Simulation summary

MoSeTe/WSTe van der Waals heterostructure by HSE06 with r²SCAN's spin-orbit shift -> calculated lower sheet's gap 1.649 eV, calculated upper sheet's gap 1.592 eV
NaTaO3/La0.5Bi0.5AlO3 on La0.5Bi0.5AlO3(001) by a dielectric-dependent hybrid + spin-orbit coupling -> hole barrier from the first layer into the second -0.541 eV, calculated first layer's gap 4.473 eV, calculated second layer's gap 4.173 eV